## gas-phase protolysis InCp + CH3C(O)OH → In(CH3C(O)O) + CpH
ωB97M-V//ωB97X-D3(BJ) results
remark: this method missed its lab check on activation energies
activation enthalpy at 298 K (from separated reactants, singlet path): 53.4 kJ/mol

## 2H-WS2 (P63/mmc) with a substitutional Si_S density of 7.7×10²⁰ cm⁻³ (2.08% of the S sublattice), bulk layered crystal, periodic array of neutral dopants, at the undoped r2SCAN+rVV10 lattice, no spin-orbit coupling
LAK on r2SCAN+rVV10 geometries results
remark: not checked against measurements; one dopant per cell can't show mixed charge states
number of free carriers per dopant in the host's bands: 0.00

## carbon substituting for oxygen together with added hydrogen near the amorphous Al2O3/amorphous InGa3Zn2O8 interface, 1.8 Å into the amorphous InGa3Zn2O8 from interface 1
HSE06 hybrid DFT results
remark: one site in one model; includes a wider rearrangement of the stack; an unsure charge correction; its depth differs with its charge; the passivant doesn't stay bonded at the defect; not checked against measurements
binding energy (positive if bound) relative to interstitial H 5.5 Å into the amorphous InGa3Zn2O8 (Fermi level at the VBM of amorphous InGa3Zn2O8): -0.81 eV
binding energy (positive if bound) relative to interstitial H 5.5 Å into the amorphous InGa3Zn2O8 (Fermi level at mid-gap of amorphous InGa3Zn2O8): -0.81 eV
binding energy (positive if bound) relative to interstitial H 5.5 Å into the amorphous InGa3Zn2O8 (Fermi level at the CBM of amorphous InGa3Zn2O8): -0.81 eV

## one adsorbed Nb atom on the bare (110) surface of NiAl
r2SCAN+rVV10 results
distance to the nearest Ni atom (at the easiest hop's saddle): 2.22 Å
height above the clean surface's outermost atom (at the easiest hop's saddle): 1.80 Å
Bader charge (at the easiest hop's saddle): 0.51 e
magnitude of its Hirshfeld spin moment (at the easiest hop's saddle): 2.40 μB

## monoclinic HfO2 (space group P21/c), Sc on Hf's site next to Sc on Hf's site, charge -1, spin 1/2, about C1 symmetry, nucleus: O with 2 Hf at 2.02 to 2.11 Å and 1 Sc at 2.06 Å, 2.77 Å from the atom with the most spin
DD-PBE0 on HSE06 geometries results
remark: this charge is never the stable one
isotropic ¹⁷O hyperfine coupling a: -5.61 MHz
axial ¹⁷O hyperfine coupling b (A∥ = a + 2b): -5.37 MHz
quadrupole coupling eQVzz/h of ¹⁷O: 0.66 MHz
net spin on the atom (in its Voronoi cell): 0.030 electrons

## A-type lanthanum(III) oxide, Al_La-H_i, charge -1, atom: Al with 4 O at 1.78 to 1.82 Å, part of the defect
HSE06 ΔSCF on r2SCAN geometries results
remark: such values missed their lab check, which had only other elements
core-level Al 2p binding-energy shift (relative to Al on La's site at charge 0): -0.11 eV

## a Ga vacancy near the interface of pseudomorphic Al0.5Ga0.5N on GaN(0001), 4.1 Å into the Al0.5Ga0.5N from interface 1, the Ga face, (0001), of GaN against Al0.5Ga0.5N, at a site bonded to 4 N
HSE06 hybrid DFT results
remark: one site in one model; the defect moves or rebonds away from this site; this method missed its lab check
isotropic N-14 hyperfine coupling of the atom with the most spin (charge state +4): 28.2 MHz

## gaseous Mo(NtBu)(NH2)2, name: diamido(tert-butylimido)molybdenum
binary-encounter-Bethe (BEB) theory on G0W0 levels//ωB97X-D3(BJ) results
remark: not checked against measurements; a ground state's spin is unsure
peak total electron-impact ionization cross section: 26.8 Å²
electron energy at the peak of the ionization cross section: 70 eV

## amorphous Si2N2O surface with 1.7 NH2/nm², 3.4 OH/nm² and 3.4 NH/nm², etch step (*NH)2(*O)Si(OH) + H2O(g) + H2O(g) → (*NH)(*O)Si(OH)2 + *NH2 + H2O(g) (H2O breaking the Si-N back bond, with a second H2O as the proton's relay), at the Si that starts bonded to O at 1.62, O at 1.66, N at 1.70 and N at 1.73 Å, whose 1.73 Å bond breaks, 1.18 nm² cell
r2SCAN+rVV10 results
remark: not checked against measurements; one patch of a glass that a learned potential made; one site of one small amorphous model; the surface is metastable, as it has a lower form
co-adsorption energy of both molecules before reaction (negative if bound): -1.48 eV
reaction energy (from the separated reactants to the separated products, at the best site found): -1.04 eV

## boron monophosphide (BP) (space group #216), cleavage along the (100) plane, cut between atomic planes 1.13 Å apart, with P outermost on one side and B on the other, reconstructed in a cell of 3.21 × 6.41 Å
HSE06 on r2SCAN geometries results
remark: not checked against measurements; may depend on the slab's thickness
relaxed work of separation (both faces together, for the lowest structure found in r2SCAN): 4.99 J/m²

## amorphous indium gallium zinc oxide with an atomic ratio of In:Ga:Zn = 3:1:1, O atom (bonded to 1 In, 1 Ga and 1 Zn at 1.89 to 2.09 Å), defect-free, quenched sample 6
r2SCAN with semicore states results
remark: such values missed their lab check; a learned potential made the glass
quadrupole coupling C_Q of ¹⁷O: 4.81 MHz

## excess Rh atom in non-crystalline Zr2Al2O7, Fermi level at mid-gap
PBEsol on r2SCAN geometries results
remark: not checked against measurements; a learned potential made the glass
most stable charge state: 1 e